## alpha-dititanium trioxide
GFN1-xTB (tight binding) results
mean density of states in a window of roughly ±0.4 eV centred on EF: 1.629 states/eV per atom

## Fe3Sr4LiO12 [#229]
DFT (LDA) results
mean density of states in a window of roughly ±0.4 eV centred on EF: 0.415 states/eV per atom
maximum spin magnetic moment on a single atom: 2.346 Bohr magnetons

## GaZnIr2 [#225]
optB88-vdW results
remark: doubtful
mean density of states in a window of roughly ±0.4 eV centred on EF: 0.306 states/eV per atom

## Ba3TaSn2O9 [P2/m], neutral Ba vacancy (site 1 of 2), 30-atom cell
DFT-PBEsol results
mean density of states in a window of roughly ±0.4 eV centred on EF: 0.004 states/eV per atom